Calculations on a (001) film of HfC (about 12 Å thick) with DFT (PBEsol) yield a density of states within about 0.2 eV of the Fermi level of 0.149 states/eV per atom.